Relaxed structures from a DFT study of Pd on In's site in InP (F-43m)

They can include metastable forms and reference structures, such as a clean host or a free molecule. Learned potentials proposed many of the starting structures, and made any amorphous part.

A periodic cell (In127P128Pd, charge -1, net moment 2 μB), relaxed in r2SCAN:
256
Lattice="-11.8135 11.8135 11.8135 11.8135 -11.8135 11.8135 11.8135 11.8135 -11.8135" pbc="T T T"
P 10.337 10.338 -7.408
In 5.908 5.909 -5.908
In 8.868 8.869 -5.926
P 7.39 4.434 -4.433
P 13.288 4.442 -4.441
P 4.433 7.39 -4.433
P 10.339 7.39 -4.44
P 7.389 10.34 -4.44
P 4.441 13.288 -4.441
In 5.909 2.96 -2.956
In 11.815 2.961 -2.959
In 2.959 5.91 -2.956
In 8.866 5.914 -2.959
In 14.769 5.909 -2.957
In 5.913 8.867 -2.959
In 11.817 8.864 -2.962
In 2.961 11.815 -2.959
In 8.864 11.817 -2.962
In 5.909 14.769 -2.957
In 17.731 2.945 -2.942
In 2.944 17.732 -2.942
P 7.384 1.478 -1.476
P 13.289 1.482 -1.478
P 19.205 1.469 -1.471
P 10.339 4.435 -1.477
P 16.244 4.431 -1.478
P 4.464 4.465 -1.484
P 1.478 7.385 -1.476
P 7.4 7.4 -1.48
P 13.291 7.386 -1.479
P 4.435 10.339 -1.477
P 10.342 10.342 -1.48
P 1.481 13.289 -1.478
P 7.386 13.291 -1.479
P 4.43 16.245 -1.478
P 1.455 1.455 -1.328
In 5.897 0.005 0.003
In 11.813 0 -0.002
In 2.978 2.979 -0.03
In 8.859 2.956 -0.001
In 14.768 2.957 0.003
In 0.005 5.898 0.003
In 5.926 5.927 0.001
In 11.814 5.912 0.002
In 2.956 8.86 -0.001
In 8.87 8.871 0.003
In 5.911 11.815 0.002
In 2.956 14.769 0.003
P 1.34 -1.341 1.339
P 13.288 -1.479 1.477
P 4.431 1.491 1.472
P 10.338 1.478 1.477
P 16.244 1.477 1.475
P 1.49 4.432 1.472
P 7.389 4.435 1.48
P 13.291 4.436 1.481
P 4.435 7.389 1.48
P 10.341 7.389 1.483
P 1.478 10.338 1.477
P 7.389 10.341 1.483
P -1.479 13.289 1.477
P 4.435 13.291 1.481
P 1.477 16.244 1.475
In 5.894 -2.95 2.949
In 17.72 -2.951 2.95
In 2.895 -0.012 2.873
In 20.731 0.012 2.873
In -0.012 2.896 2.873
In 5.905 2.951 2.95
In 17.732 2.95 2.949
In -2.951 5.895 2.949
In 2.95 5.906 2.95
In -2.951 17.721 2.95
In 2.95 17.732 2.949
In 0.011 20.732 2.873
In 11.813 -2.958 2.957
In 8.858 -0.003 2.951
In 14.767 0.003 2.951
In 11.812 2.958 2.957
In 8.863 5.909 2.959
In 14.767 5.913 2.963
In -0.003 8.859 2.951
In 5.909 8.863 2.959
In 11.814 8.865 2.968
In -2.958 11.814 2.957
In 2.957 11.813 2.957
In 8.864 11.814 2.968
In 0.002 14.768 2.951
In 5.912 14.767 2.963
P 7.377 -4.428 4.427
P 13.286 -4.435 4.438
P 4.401 -1.463 4.393
P 10.336 -1.478 4.431
P 16.241 -1.475 4.428
P 1.475 1.476 4.406
P 7.384 1.475 4.428
P 13.29 1.478 4.431
P 19.225 1.462 4.393
P -1.463 4.401 4.393
P 4.43 4.431 4.427
P 10.34 4.435 4.438
P 16.249 4.428 4.427
P -4.428 7.378 4.427
P 1.474 7.385 4.428
P 7.385 7.386 4.435
P 13.293 7.391 4.446
P -1.479 10.337 4.431
P 4.434 10.34 4.438
P 10.34 10.34 4.447
P -4.436 13.287 4.438
P 1.478 13.29 4.431
P 7.391 13.294 4.446
P -1.476 16.242 4.428
P 4.427 16.249 4.427
P 1.462 19.226 4.393
In 5.909 -5.909 5.909
In 11.816 -5.918 5.924
In 8.857 -2.956 5.907
In 14.767 -2.95 5.906
In 2.948 -2.949 5.883
In -0.001 0 5.879
In 5.887 -0.004 5.884
In 11.813 0 5.907
In 17.739 0.004 5.884
In -2.95 2.949 5.883
In 2.944 2.945 5.887
In 8.859 2.95 5.906
In 14.769 2.956 5.907
In -5.91 5.909 5.909
In -0.005 5.887 5.884
In 5.904 5.904 5.905
In 11.81 5.918 5.924
In -2.957 8.857 5.907
In 2.95 8.859 5.906
In 8.859 8.859 5.922
In -5.919 11.816 5.924
In -0.001 11.813 5.907
In 5.917 11.811 5.924
In -2.951 14.768 5.906
In 2.955 14.77 5.907
In 0.004 17.74 5.884
P 7.384 -7.385 7.39
P 13.288 -7.394 7.404
P 4.424 -4.425 7.373
P 10.333 -4.431 7.387
P 1.474 -1.475 7.37
P 7.371 -1.475 7.373
P 13.29 -1.476 7.385
P -1.475 1.475 7.37
P 4.423 1.473 7.374
P 10.336 1.476 7.385
P -4.425 4.425 7.373
P 1.473 4.424 7.374
P 7.379 4.423 7.38
P 13.293 4.431 7.387
P -7.385 7.385 7.39
P -1.475 7.372 7.373
P 4.423 7.38 7.38
P 10.338 7.394 7.404
P -4.432 10.334 7.387
P 1.475 10.337 7.385
P 7.394 10.338 7.404
P -7.395 13.289 7.404
P -1.476 13.29 7.385
P 4.431 13.293 7.387
In 11.863 -8.904 8.933
In 8.868 -5.918 8.871
In 5.903 -2.956 8.856
In 11.813 -2.955 8.863
In 2.948 -0.004 8.852
In 8.851 -0.002 8.855
In -0.005 2.949 8.852
In 5.899 2.947 8.854
In 11.813 2.955 8.863
In -2.956 5.904 8.856
In 2.946 5.9 8.854
In 8.853 5.904 8.858
In -5.919 8.869 8.871
In -0.003 8.852 8.855
In 5.903 8.854 8.858
In 11.763 8.904 8.933
In -2.955 11.813 8.863
In 2.954 11.814 8.863
In 8.903 11.764 8.933
In -8.904 11.863 8.933
P 10.344 -7.392 10.342
P 7.382 -4.431 10.335
P 4.427 -1.478 10.335
P 10.331 -1.476 10.336
P 1.471 1.471 10.333
P 7.378 1.474 10.336
P -1.478 4.427 10.335
P 4.413 4.413 10.333
P 10.334 4.429 10.337
P 7.348 7.349 10.329
P -4.432 7.383 10.335
P 1.474 7.378 10.336
P 13.282 7.392 10.342
P -7.393 10.345 10.342
P -1.476 10.331 10.336
P 4.428 10.335 10.337
P 10.357 10.358 10.485
In 8.921 -8.921 11.828
In 5.922 -5.923 11.816
In 2.956 -2.957 11.817
In 8.856 -2.955 11.816
In -0.001 0 11.818
In 5.901 -0.002 11.816
In 11.813 0 11.811
In 2.942 2.943 11.817
In -2.958 2.957 11.817
In 8.856 2.954 11.812
In -5.924 5.923 11.816
In -0.002 5.902 11.816
In 5.886 5.886 11.815
In 11.807 5.916 11.816
In 8.834 8.835 11.783
In -8.922 8.921 11.828
In -2.956 8.857 11.816
In 2.953 8.857 11.812
In 5.915 11.808 11.816
P 10.472 -10.472 13.153
P 7.411 -7.411 13.278
P 4.437 -4.438 13.291
P 10.336 -4.431 13.288
P 1.478 -1.478 13.296
P 7.377 -1.478 13.295
P -1.479 1.478 13.296
P 4.424 1.472 13.296
P -4.439 4.438 13.291
P 1.472 4.424 13.296
P 7.377 4.424 13.293
P -7.412 7.411 13.278
P -1.479 7.378 13.295
P 4.423 7.378 13.293
P 10.322 7.382 13.286
P -4.432 10.336 13.288
P 7.381 10.323 13.286
In 5.9 -2.954 14.777
In 2.948 -0.001 14.781
In -0.001 2.949 14.781
In 5.903 2.95 14.772
In -2.955 5.901 14.777
In 2.949 5.904 14.772
P 4.427 4.428 16.249
P 7.382 7.382 16.241
P 4.422 -1.48 16.26
P 1.472 1.473 16.261
P -1.481 4.422 16.26
In 2.954 2.954 17.736
In 2.934 -2.935 17.759
In -0.001 0 17.757
In -2.936 2.935 17.759
P 1.465 -1.466 19.25
P -1.466 1.466 19.25
Pd -0.001 0 23.501
